DFT results

According to r²SCAN, against HSE06's band edges, Ag on Cd's site in Li2CdSiS4 [C2] has a dopant acceptor level above the valence-band top of 0.79 eV and a defect's deepest level, from the nearer band edge of 0.79 eV. At the r²SCAN, against HSE06's band edges level, an aluminum-on-silicon substitution in orthorhombic SiSe2 [Pna2_1] shows a dopant acceptor level above the valence-band top of 0.65 eV and a defect's deepest level, from the nearer band edge of 0.65 eV. According to r²SCAN, against HSE06's band edges, P on S's site in DyAuS2 [R-3m] (remark: 4f levels left out) has a dopant acceptor level above the valence-band top of 1.01 eV and a defect's deepest level, from the nearer band edge of 1.01 eV. At the r²SCAN+rVV10, against HSE06's band edges level, an arsenic-on-selenium substitution in cubic Sr3GeSe4 [I-43m] shows a dopant acceptor level above the valence-band top of 0.92 eV and a defect's deepest level, from the nearer band edge of 0.92 eV. According to r²SCAN+rVV10, against HSE06's band edges, a germanium-on-arsenic substitution in orthorhombic Al7LiAs6S2 [Pmc2_1] has a dopant acceptor level above the valence-band top of 0.37 eV and a defect's deepest level, from the nearer band edge of 0.37 eV. At the r²SCAN, against HSE06's band edges level, a sodium-on-beryllium substitution in tetragonal AlBe2LiTe4 [I-42m] shows a dopant acceptor level above the valence-band top of 0.25 eV and a defect's deepest level, from the nearer band edge of 0.25 eV.